r²SCAN+rVV10 gives cadmium indium bromide (CdInBr3) (Cmcm) a bulk modulus of 27 GPa.

r2SCAN predicts that the (01-15) face of Hf3CO (R3m) has a surface energy γ of 1.89 J m-2.

r²SCAN+rVV10 gives calcium bismuth uranium oxide (Ca4Bi4UO13) (P4/m) a heat of formation of -2.31 eV per atom.

r2SCAN predicts that intermetallic Ti2Au2Zn (I4/mmm) has a heat of formation of -0.41 eV per atom.

PBEsol gives zirconium vanadium boride (ZrV17B36) (P6/mmm) a ρ of 5.30 g/cm³, an energy above the convex hull of competing phases of 19 meV per atom and a N(EF) of 0.40 per eV per atom.

r2SCAN gives LiMgHf3N4 (R3m) a calculated band gap of 0.00 eV.

r2SCAN predicts that Ca10O26P6 (P-3) has a magnetic moment per atom of 0.00 μB per atom.

r2SCAN predicts that Cu2GaAlO4 (P-3m1) has a heat of formation of -1.89 eV per atom.

r2SCAN gives barium manganese tin germanide (Ba9MnSn9Ge8) (R3m) (remark: the magnetic order is undecided) a largest atomic magnetic moment of 4.21 μ_B, a saturation magnetisation μ_0M_s of 0.07 T and a min(E_non-FM) − EFM of -3 meV per magnetic atom.

HSE06 gives silver magnesium indium sulfide (AgMg2InS4) (Pmn2_1) a calculated band gap of 2.87 eV.

r²SCAN+rVV10 gives CuGeAsTe (R3m) a ρ of 5.81 g/cm³, an energy above the convex hull of competing phases of 50 meV per atom, a cohesive energy per atom of 3.48 eV per atom and a N(EF) of 0.25 per eV per atom.

r²SCAN+rVV10 predicts that ordered GaSb0.75As0.25 (P-43m) has a magnetic moment per atom of 0.00 μB per atom.

r2SCAN gives the (11-1) face of ZnCu3LiSi2S7 (Cc) a surface energy γ of 0.38 J m-2.

r²SCAN+rVV10 predicts that the (011) face of potassium lead tin chloride (K2PbSnCl6) (P2_1/c) (remark: perhaps lowered by a distortion) has a surface energy γ of 0.26 J m-2.

HSE06 gives MgWN2 (R3m) a calculated direct gap Eg^dir of 1.83 eV and a bandgap calculated with spin–orbit coupling (SOC) of 0.86 eV.

r2SCAN predicts that hafnium copper silicide (HfCu2Si2) (I4/mmm) has a heat of formation of -0.40 eV per atom.

r²SCAN+rVV10 predicts that La9C48O8 (R-3m) has a heat of formation of -0.80 eV per atom.

r²SCAN+rVV10 predicts that the (20-1) face of gallium aluminum oxide (Ga11AlO18) (Cm) has a surface energy γ of 1.34 J m-2.

r²SCAN+rVV10 gives TcAu7PbSb7F48 (P1) (remark: with spin-orbit coupling) an energy above the convex hull of competing phases of 87 meV per atom.

r²SCAN+rVV10 predicts that MgGeTeO6 (P-31c) has an energy separation to the next conduction band at the CBM of 1.22 eV, a minimum VB1–VB2 splitting over states near the VBM of 0.00 eV, a hole effective mass in the lightest direction of 2.25 m_e, a mh* along the heaviest direction of 14.39 m_e, an abs(Ev↑ − Ev↓) of 0.00 eV and an energy separation to the next band at the valence band maximum of 0.13 eV.

r2SCAN gives the (021) face of B8SbAs5P2 (Pm) a surface energy γ of 1.25 J m-2.

r2SCAN gives lead technetium oxide (Pb15TcO16) (I4mm) a ρ of 8.50 g/cm³, an energy above the convex hull of competing phases of 49 meV per atom and a cohesive energy per atom of 4.14 eV per atom.

PBEsol gives ZrSiO (P4/nmm) a bulk modulus of 186 GPa.

r2SCAN predicts that holmium zirconium osmium silicide (Ho2ZrOs2Si3) (Cmcm) has a ρ of 10.10 g/cm³, an energy above the convex hull of competing phases of 42 meV per atom and a N(EF) of 0.48 per eV per atom.

r²SCAN+rVV10 predicts that CsTi3Bi4 (R-3m) has a shear modulus of 14 GPa and a Young's modulus of elasticity of 39 GPa.

r²SCAN+rVV10 predicts that ZrTaS (P4/nmm) has a ρ of 9.27 g/cm³, an energy above the convex hull of competing phases of 123 meV per atom, a cohesive energy per atom of 6.95 eV per atom and a N(EF) of 0.42 per eV per atom.

r2SCAN gives ruthenium iridium gallium germanide (Ru3IrGaGe3) (R3) a magnetic moment per atom of 0.00 μB per atom.

r2SCAN predicts that the (01-12) surface of Ta2Ru4SnGe (P-3m1) has a surface energy γ of 1.73 J m-2.

r2SCAN gives Ge11Ir5O32 (Pmm2) a shear modulus of 122 GPa and a Young's modulus of elasticity of 317 GPa.

r2SCAN predicts that the (101) face of yttrium hafnium nitride (Y4HfN5) (C2/m) has a surface energy γ of 1.24 J m-2.

the study of a defect (r²SCAN+rVV10, against HSE06's band edges, with one trapped carrier's self-interaction removed) predicts that Si_P in CuPN2 (I-42d) has an E_f(defect) at EF = (EV + EC)/2 for the most favorable chemical potentials of 0.28 eV.

r2SCAN gives Al4Mn3La12BaS28 (P3) a mean atomic volume of 23.8 Å3/atom.